Computed values

Compound; Symmetry; Case; Theory; Remark; Defect formation enthalpy ΔHf [eV]
Sn2Si3; I-4m2; neutral Sn-on-Si antisite (site 2 of 3), 30-atom cell, Si-rich; AM05; doubtful: it includes the strain energy of another functional's geometry; -0.32
Pb3SSe5Sn3; P3m1; neutral Sn antisite on the Se site (site 2 of 5), 36-atom cell, μi = μi(pure element); PET-OMat-S (machine-learned potential); -; 2.18